Simulation summary

Q: What does DFT-PBEsol give for KLi2SbSe3S (Cm, monoclinic)?
A: The heat of formation is -0.8 eV per atom.